{"formula": "tetragonal (P42/nmc) HfO2 with Lu on 3.12% of the cation sites and Ta on 3.12% of the cation sites", "case": "stress-free, one quasi-random Hf30LuTaO64 cell", "xc": "GGA-PBEsol", "remark": "the same calculation in r2SCAN+rVV10 missed its lab check", "energy difference from the polar Pca2_1 phase, E − E(Pca2_1) [meV per formula unit]": 70.2}
{"formula": "a-In-Zn-O (cation ratio In:Zn = 1:1)", "case": "O atom (bonded to 2 In and 2 Zn; to 1 In and 2 Zn without the defect; 3.90 Å from the defect) at an O vacancy holding two H (charge 0; as two H on metals; the missing O was bonded to 4 In; nearest metals In at 2.1 Å, In at 2.1 Å, In at 2.3 Å, In at 2.5 Å and In at 3.5 Å)", "xc": "r2SCAN meta-GGA", "remark": "such values missed their lab check; a learned potential made the glass; includes a lasting rearrangement of the glass", "NQCC C_Q for ¹⁷O [MHz]": 2.62, "η (EFG)": 0.27}
{"formula": "the gas-phase dissociation Co(CO)2(NO)(NCMe)⁻ → Co(CO)2(NCMe)⁻ + NO", "case": "NCMe: acetonitrile", "xc": "ωB97M-V//ωB97X-D3(BJ)", "remark": "not checked against measurements; the double hybrid and the other functionals disagree; spin-contaminated; the ion is at best metastable", "fragmentation energy at 0 K [eV]": 1.60}
{"formula": "OsSi", "sg": "Pm-3m", "case": "0.2 at.% excess Si", "xc": "r2SCAN + transition-state theory with r2SCAN vibrations", "remark": "this method missed its lab check on diffusion in compounds; uses lower magnetic states in which it wasn't relaxed; a lower path may exist", "diffusion activation energy Q of Si for net transport, not tracer diffusion, at 300 °C [eV]": 3.81, "log10 of the mass-transport (non-tracer) diffusion coefficient of Si in cm²/s at 100 °C": -49.8, "log10 of the mass-transport (non-tracer) diffusion coefficient of Si in cm²/s at 300 °C": -31.9, "log10 of the mass-transport (non-tracer) diffusion coefficient of Si in cm²/s at 400 °C": -26.9, "pre-exponential factor of the net-transport (not tracer) diffusion coefficient of Si [cm²/s]": 40, "activation volume for net-transport (non-tracer) diffusion of Si [atomic volumes]": 1.72}
{"formula": "gaseous Ta(OH)4", "case": "name: tetrahydroxotantalum", "xc": "ωB97M-V//ωB97X-D3(BJ)", "Ta 5d AO contribution to the excess-electron MO (optimized anion) [%]": 60, "Ta 6s AO contribution to the excess-electron MO (optimized anion) [%]": 36, "rms radius of the anion orbital holding the extra electron after geometry relaxation [Å]": 1.8}
{"formula": "atomic N adsorbed on hydroxylated anatase TiO2(001), with 4.7 terminal OH per nm²", "case": "0.78 adsorbates per nm²", "xc": "HSE06-D3//r2SCAN+rVV10", "remark": "not checked against measurements; the real surface's reconstruction is left out; at best metastable, as a reacted form is lower in r2SCAN+rVV10; a bond of the surface opens", "adsorbate binding energy E_b (more negative = stronger binding) [eV]": -1.38, "adsorption energy per half N2 molecule consumed, free N2 as reference [eV]": 3.53}
{"formula": "three-step thermal ALD of TaSi2 with TaBr5, SiCl4 and H2 pulses, in that order, on Si-terminated TaSi2(10-12)", "case": "doses: 10 Pa for 2 s then 100 Pa for 10 s then 100 Pa for 10 s, with 5 s purges", "xc": "a mean-field microkinetic model on r2SCAN+rVV10//rev-vdW-DF2 (worse than guessing on published processes)", "remark": "this model missed its lab check; some by-products' volatility is assumed; no growth of TaSi2; that may be false, as this functional puts deposition too far uphill", "net areal density of Si atoms added per cycle at 100 °C [atoms/nm²]": 0.00, "net areal density of Ta atoms added per cycle at 100 °C [atoms/nm²]": 0.00, "net areal density of Si atoms added per cycle at 300 °C [atoms/nm²]": -0.16, "net areal density of Ta atoms added per cycle at 300 °C [atoms/nm²]": -0.080}
{"formula": "clean (100)-oriented TiN surface", "case": "RuO4 adsorbed on a full inhibitor layer of trimethoxy(propyl)silane (bound by Si(nPr)(OMe)3 → SiC5H13O2* + CH3O*; 1.7 per nm²), 1.78 nm² surface unit cell", "xc": "transition-state theory on optB88-vdW//r2SCAN+rVV10", "remark": "not checked against measurements; with estimated vibrations", "Arrhenius activation energy of molecular desorption at 250 °C [eV]": 3.36, "log10[k_des,mol (s⁻¹)] at 150 °C": -22.3, "log10[k_des,mol (s⁻¹)] at 250 °C": -14.6, "log10[k_des,mol (s⁻¹)] at 350 °C": -9.4}